Relaxed structures from a DFT study of the etch step (*Si)Si(OH)3 + HF(g) → *SiH + SiF(OH)3(g) (HF breaking the last Si-Si back bond; once the site has reacted with 2 H2O) on Si(110), with one H on each top Si atom

They can include metastable forms, forms that only their symmetry keeps from distorting, and reference structures, such as a clean host or a free molecule. Many lattices were held, and may come from another functional. Learned potentials proposed many of the starting structures, and made any amorphous part.

A slab (1 F, 29 H, 3 O and 60 Si atoms), relaxed in r2SCAN+rVV10 with the first 24 atoms held:
93
Lattice="11.531 0 0 0 10.8715 0 0 0 27.5" pbc="T T F"
H 0 0.874 6
H 3.844 0.874 6
H 7.687 0.874 6
H 1.922 3.203 6
H 5.766 3.203 6
H 9.609 3.203 6
H 0 6.309 6
H 3.844 6.309 6
H 7.687 6.309 6
H 1.922 8.639 6
H 5.766 8.639 6
H 9.609 8.639 6
Si 0 0 7.214
Si 3.844 0 7.214
Si 7.687 0 7.214
Si 1.922 4.077 7.214
Si 5.766 4.077 7.214
Si 9.609 4.077 7.214
Si 0 5.436 7.214
Si 3.844 5.436 7.214
Si 7.687 5.436 7.214
Si 1.922 9.513 7.214
Si 5.766 9.513 7.214
Si 9.609 9.513 7.214
Si 0.001 1.365 9.122
Si 3.844 1.356 9.126
Si 7.687 1.356 9.128
Si 1.926 2.718 9.125
Si 5.766 2.713 9.111
Si 9.607 2.718 9.126
Si -0.001 6.795 9.124
Si 3.844 6.794 9.135
Si 7.687 6.795 9.133
Si 1.921 8.152 9.125
Si 5.765 8.153 9.128
Si 9.609 8.152 9.124
Si 0 0.006 11.036
Si 1.927 4.081 11.038
Si 5.766 4.076 11.012
Si 9.605 4.082 11.041
Si 0.002 5.432 11.039
Si 1.917 9.513 11.039
Si 9.615 9.516 11.035
Si 3.843 10.864 11.043
Si 7.686 10.865 11.047
Si 3.848 5.437 11.061
Si 7.683 5.437 11.056
Si 5.764 9.505 11.053
Si 11.529 1.377 12.945
Si 1.929 2.718 12.948
Si 5.762 2.7 12.899
Si 9.618 8.146 12.94
Si 3.843 1.354 12.957
Si 7.686 1.357 12.963
Si 9.599 2.72 12.954
Si 0.003 6.784 12.957
Si 3.845 6.791 12.992
Si 7.69 6.796 12.98
Si 1.921 8.151 12.954
Si 5.766 8.155 12.984
H 5.753 3.621 14.062
Si 0 0.011 14.843
Si 9.634 9.515 14.842
Si 1.902 4.065 14.862
Si 9.61 4.065 14.871
Si 11.522 5.395 14.853
Si 1.908 9.53 14.856
Si 5.765 9.53 14.892
Si 7.71 10.844 14.861
Si 3.834 10.862 14.869
Si 3.612 5.633 15.029
Si 7.907 5.644 15.016
H 4.857 5.023 15.531
H 6.647 5.057 15.502
H 3.173 6.645 16.031
H 8.345 6.656 16.018
H 7.788 0.815 16.095
H 3.79 0.853 16.09
H 11.517 0.87 16.067
H 1.873 3.184 16.074
H 9.631 3.197 16.088
H -0.001 6.259 16.074
H 1.876 8.691 16.09
H 5.766 8.658 16.108
H 9.664 8.678 16.077
F 5.906 2.586 16.205
H 6.527 0.608 17.838
H 3.511 2.738 17.75
Si 5.738 2.694 17.789
O 4.25 3.217 18.133
O 6.744 3.831 18.345
O 6.037 1.218 18.397
H 7.549 3.539 18.777

A slab (1 F, 29 H, 3 O and 60 Si atoms), relaxed in r2SCAN+rVV10 with the first 24 atoms held:
93
Lattice="11.531 0 0 0 10.8715 0 0 0 27.5" pbc="T T F"
H 0 0.874 6
H 3.844 0.874 6
H 7.687 0.874 6
H 1.922 3.203 6
H 5.766 3.203 6
H 9.609 3.203 6
H 0 6.309 6
H 3.844 6.309 6
H 7.687 6.309 6
H 1.922 8.639 6
H 5.766 8.639 6
H 9.609 8.639 6
Si 0 0 7.214
Si 3.844 0 7.214
Si 7.687 0 7.214
Si 1.922 4.077 7.214
Si 5.766 4.077 7.214
Si 9.609 4.077 7.214
Si 0 5.436 7.214
Si 3.844 5.436 7.214
Si 7.687 5.436 7.214
Si 1.922 9.513 7.214
Si 5.766 9.513 7.214
Si 9.609 9.513 7.214
Si 0.011 1.392 9.098
Si 3.857 1.365 9.132
Si 7.67 1.369 9.126
Si 1.943 2.72 9.119
Si 9.598 2.709 9.111
Si 0.002 6.79 9.113
Si 3.854 6.773 9.145
Si 7.67 6.784 9.121
Si 1.929 8.142 9.117
Si 9.604 8.144 9.109
Si 5.758 8.155 9.127
Si 5.764 2.744 9.201
Si 7.673 0.02 11.044
Si 0.014 0.056 11.006
Si 9.595 4.055 11.025
Si 0.007 5.374 10.983
Si 7.678 5.414 11.034
Si 1.909 9.545 10.995
Si 5.754 9.533 11.033
Si 9.628 9.591 10.952
Si 3.835 0.015 11.053
Si 1.941 4.044 11.056
Si 3.852 5.411 11.081
Si 5.763 4.039 11.236
Si 11.529 6.773 12.826
Si 7.763 6.932 12.801
Si 9.697 8.191 12.781
Si 3.829 6.844 12.931
Si 1.886 8.145 12.856
Si 5.777 8.173 12.936
Si 3.817 1.29 13.041
Si 7.7 1.298 13.025
Si 11.527 1.378 12.955
Si 1.93 2.723 13.013
Si 9.587 2.707 12.953
Si 5.752 2.621 13.246
H 6.509 4.9 14.37
Si 7.775 5.604 14.666
Si 9.699 9.385 14.749
Si 9.566 4.133 14.808
Si 11.45 5.494 14.76
Si 1.838 9.421 14.796
Si 11.522 10.837 14.819
Si 1.816 4.162 14.877
Si 5.81 9.458 14.898
Si 3.791 10.666 14.876
Si 7.81 10.707 14.872
Si 3.499 5.786 14.989
H 4.817 5.331 15.484
Si 5.563 2.858 15.675
H 7.579 6.366 15.936
H 9.746 8.461 15.923
H 11.447 6.385 15.96
H 3.076 6.823 15.969
H 1.724 8.566 16.011
H 8.193 0.571 16.105
H 11.504 0.786 16.068
O 3.999 3.06 16.121
H 9.526 3.341 16.073
H 1.567 3.388 16.124
H 5.798 8.517 16.06
H 3.602 0.516 16.169
O 5.984 1.401 16.277
H 3.611 2.249 16.477
O 6.498 3.853 16.634
H 6.258 4.783 16.703
H 6.657 1.408 16.979
H 7.405 3.064 17.721
F 7.781 2.316 18.178

A slab (1 F, 29 H, 3 O and 60 Si atoms), relaxed in r2SCAN+rVV10 with the first 24 atoms held:
93
Lattice="11.531 0 0 0 10.8715 0 0 0 27.5" pbc="T T F"
H 0 0.874 6
H 3.844 0.874 6
H 7.687 0.874 6
H 1.922 3.203 6
H 5.766 3.203 6
H 9.609 3.203 6
H 0 6.309 6
H 3.844 6.309 6
H 7.687 6.309 6
H 1.922 8.639 6
H 5.766 8.639 6
H 9.609 8.639 6
Si 0 0 7.214
Si 3.844 0 7.214
Si 7.687 0 7.214
Si 1.922 4.077 7.214
Si 5.766 4.077 7.214
Si 9.609 4.077 7.214
Si 0 5.436 7.214
Si 3.844 5.436 7.214
Si 7.687 5.436 7.214
Si 1.922 9.513 7.214
Si 5.766 9.513 7.214
Si 9.609 9.513 7.214
Si 0.011 1.391 9.098
Si 3.856 1.365 9.131
Si 7.672 1.367 9.13
Si 1.942 2.719 9.117
Si 9.598 2.708 9.109
Si 0.001 6.789 9.115
Si 3.855 6.775 9.143
Si 7.67 6.785 9.12
Si 1.928 8.142 9.116
Si 9.604 8.146 9.111
Si 5.759 8.156 9.126
Si 5.765 2.742 9.201
Si 3.836 0.014 11.05
Si 0.014 0.058 11.007
Si 1.942 4.045 11.049
Si 9.593 4.053 11.023
Si 0.005 5.373 10.987
Si 7.678 5.415 11.033
Si 1.908 9.544 10.995
Si 5.755 9.534 11.031
Si 9.632 9.587 10.96
Si 7.676 0.018 11.052
Si 3.851 5.414 11.079
Si 5.761 4.043 11.231
Si 0.002 6.769 12.834
Si 7.756 6.936 12.794
Si 9.696 8.189 12.794
Si 9.583 2.704 12.95
Si 3.826 6.838 12.933
Si 1.887 8.142 12.854
Si 5.767 8.173 12.93
Si 3.815 1.284 13.038
Si 7.695 1.291 13.041
Si 11.529 1.382 12.956
Si 1.936 2.721 13
Si 5.748 2.623 13.235
H 6.533 4.909 14.449
Si 7.782 5.656 14.689
Si 9.581 4.171 14.775
Si 11.494 5.49 14.779
Si 1.831 9.418 14.789
Si 9.688 9.393 14.758
Si 11.518 10.837 14.816
Si 1.865 4.156 14.866
Si 5.787 9.448 14.897
Si 3.772 10.678 14.887
Si 7.789 10.703 14.899
Si 3.552 5.779 15
H 4.882 5.365 15.491
Si 5.622 2.85 15.665
H 9.758 8.469 15.931
H 9.5 3.372 16.049
H 7.663 6.432 15.953
H 11.477 6.376 15.98
H 3.074 6.808 15.961
H 1.713 8.562 16.003
H 3.519 0.565 16.148
H 8.16 0.567 16.141
H 11.512 0.788 16.064
O 5.907 1.29 16.08
H 1.66 3.345 16.099
H 5.773 8.497 16.051
O 4.17 3.204 16.337
H 7.602 3.662 16.415
H 3.671 2.411 16.571
O 6.662 3.715 16.645
H 6.119 1.185 17.025
H 6.581 2.871 18.088
F 6.506 2.107 18.653

A slab (1 F, 29 H, 3 O and 60 Si atoms), relaxed in r2SCAN+rVV10 with the first 24 atoms held:
93
Lattice="11.531 0 0 0 10.8715 0 0 0 27.5" pbc="T T F"
H 0 0.874 6
H 3.844 0.874 6
H 7.687 0.874 6
H 1.922 3.203 6
H 5.766 3.203 6
H 9.609 3.203 6
H 0 6.309 6
H 3.844 6.309 6
H 7.687 6.309 6
H 1.922 8.639 6
H 5.766 8.639 6
H 9.609 8.639 6
Si 0 0 7.214
Si 3.844 0 7.214
Si 7.687 0 7.214
Si 1.922 4.077 7.214
Si 5.766 4.077 7.214
Si 9.609 4.077 7.214
Si 0 5.436 7.214
Si 3.844 5.436 7.214
Si 7.687 5.436 7.214
Si 1.922 9.513 7.214
Si 5.766 9.513 7.214
Si 9.609 9.513 7.214
Si 0.012 1.392 9.098
Si 3.857 1.364 9.132
Si 7.671 1.369 9.126
Si 1.944 2.719 9.118
Si 9.599 2.709 9.111
Si 0.001 6.79 9.113
Si 3.854 6.775 9.145
Si 7.67 6.784 9.122
Si 1.928 8.142 9.116
Si 9.603 8.144 9.108
Si 5.758 8.155 9.127
Si 5.764 2.744 9.198
Si 7.673 0.017 11.043
Si 0.014 0.056 11.005
Si 9.593 4.057 11.024
Si 0.007 5.373 10.984
Si 7.678 5.418 11.036
Si 1.907 9.542 10.997
Si 5.753 9.53 11.035
Si 9.629 9.589 10.952
Si 3.834 0.011 11.053
Si 1.942 4.045 11.053
Si 3.853 5.413 11.08
Si 5.763 4.041 11.226
Si 0.002 6.768 12.831
Si 7.769 6.92 12.816
Si 9.698 8.182 12.776
Si 3.833 6.839 12.938
Si 1.89 8.142 12.86
Si 5.785 8.166 12.936
Si 3.82 1.293 13.035
Si 7.693 1.309 13.016
Si 11.524 1.383 12.951
Si 1.93 2.722 13.008
Si 9.584 2.712 12.953
Si 5.745 2.638 13.233
H 6.472 4.934 14.35
Si 7.746 5.599 14.691
Si 9.699 9.382 14.738
Si 9.544 4.132 14.814
Si 11.439 5.483 14.765
Si 1.84 9.426 14.795
Si 11.52 10.838 14.81
Si 1.815 4.16 14.874
Si 5.803 9.451 14.901
Si 3.791 10.676 14.878
Si 7.805 10.702 14.851
Si 3.49 5.792 15.001
H 4.802 5.372 15.54
Si 5.588 2.895 15.657
H 7.574 6.388 15.944
H 3.02 6.839 15.949
H 9.738 8.473 15.924
H 11.444 6.377 15.963
H 1.721 8.584 16.018
H 8.251 0.579 16.077
H 11.497 0.782 16.064
O 6.024 1.384 16.097
H 9.528 3.327 16.071
H 1.59 3.368 16.114
H 5.796 8.513 16.066
H 3.59 0.532 16.169
O 4.049 3.094 16.195
H 3.601 2.252 16.354
O 6.557 3.838 16.587
H 6.194 4.679 16.881
H 6.273 1.272 17.031
H 7.949 0.412 17.631
F 7.361 0.579 18.343

A slab (1 F, 29 H, 3 O and 60 Si atoms), relaxed in r2SCAN+rVV10 with the first 24 atoms held:
93
Lattice="11.531 0 0 0 10.8715 0 0 0 27.5" pbc="T T F"
H 0 0.874 6
H 3.844 0.874 6
H 7.687 0.874 6
H 1.922 3.203 6
H 5.766 3.203 6
H 9.609 3.203 6
H 0 6.309 6
H 3.844 6.309 6
H 7.687 6.309 6
H 1.922 8.639 6
H 5.766 8.639 6
H 9.609 8.639 6
Si 0 0 7.214
Si 3.844 0 7.214
Si 7.687 0 7.214
Si 1.922 4.077 7.214
Si 5.766 4.077 7.214
Si 9.609 4.077 7.214
Si 0 5.436 7.214
Si 3.844 5.436 7.214
Si 7.687 5.436 7.214
Si 1.922 9.513 7.214
Si 5.766 9.513 7.214
Si 9.609 9.513 7.214
Si 0.011 1.392 9.098
Si 3.857 1.366 9.131
Si 7.669 1.372 9.119
Si 1.943 2.721 9.121
Si 9.599 2.709 9.108
Si 0.002 6.791 9.111
Si 3.855 6.771 9.148
Si 7.669 6.783 9.125
Si 1.93 8.141 9.117
Si 9.604 8.143 9.11
Si 5.757 8.153 9.126
Si 5.763 2.747 9.204
Si 3.834 0.015 11.05
Si 7.673 0.009 11.023
Si 0.013 0.056 11.007
Si 9.592 4.064 11.016
Si 0.006 5.378 10.983
Si 7.675 5.423 11.045
Si 1.909 9.544 10.996
Si 5.75 9.527 11.032
Si 9.63 9.586 10.957
Si 1.941 4.049 11.056
Si 3.856 5.412 11.088
Si 5.766 4.035 11.245
Si 0.002 6.78 12.825
Si 7.767 6.914 12.836
Si 9.691 8.187 12.791
Si 11.528 1.391 12.949
Si 9.582 2.709 12.935
Si 3.832 6.834 12.948
Si 1.894 8.144 12.857
Si 5.78 8.165 12.935
Si 3.812 1.292 13.033
Si 7.695 1.3 12.986
Si 1.933 2.733 13.013
Si 5.751 2.608 13.257
H 6.436 4.928 14.318
Si 7.693 5.592 14.719
Si 9.54 4.171 14.761
Si 11.453 5.493 14.755
Si 1.833 9.427 14.792
Si 9.711 9.391 14.759
Si 7.803 10.686 14.803
Si 11.525 10.854 14.813
Si 1.831 4.168 14.883
Si 5.787 9.465 14.889
Si 3.775 10.685 14.877
Si 3.503 5.807 15.027
H 4.801 5.411 15.605
Si 5.617 2.832 15.693
H 2.976 6.866 15.93
H 9.739 8.486 15.946
H 8.134 0.61 16.035
H 9.615 3.33 16.013
H 7.549 6.401 15.954
H 11.427 6.378 15.959
H 1.7 8.592 16.017
H 11.507 0.797 16.068
O 4.057 3.1 16.121
H 1.585 3.379 16.122
H 5.807 8.546 16.067
H 3.566 0.542 16.159
O 5.867 1.39 16.439
O 6.641 3.884 16.427
H 3.657 2.323 16.532
H 6.784 1.161 16.645
H 8.981 2.781 17.315
H 6.975 3.567 17.28
F 8.43 2.522 18.032
